Computed values

## tetragonal V2Sn [I4/mmm]
PET-MAD-S 1.6 (machine-learned potential) results
mean atomic volume: 15.8 Å^3/atom

## triclinic MgBeSn2P2As2 [P1]
r²SCAN results
remark: doubtful
CBM effective mass: 0.24 m0

## rhombohedral InB4NP4 [R3m]
r²SCAN results
frequency of the lowest Γ-point optical mode (negative values denote imaginary frequencies): 86.24 cm-1

## orthorhombic ordered Sr0.5Ca0.5TiO3 [Imm2]
mTASK results
computed band gap: 3.31 eV

## orthorhombic InSbS3 [Cmc2_1], uniaxial strain ε = -2.4% along [010]
rVV10 results
mean atomic volume: 24.3 Å^3/atom

## trigonal HfMoSe3Te [P3m1], constrained to the TiMoSe3Te lattice
rVV10 results
remark: without LO-TO splitting
highest Γ-point phonon frequency: 290 cm-1

## tetragonal BaSiCl4F2 [I4/mmm]
LDA results
mean atomic volume: 28.0 Å^3/atom

## hexagonal Li6AsBi [P-6m2]
HSE12s results
mean atomic volume: 18.2 Å^3/atom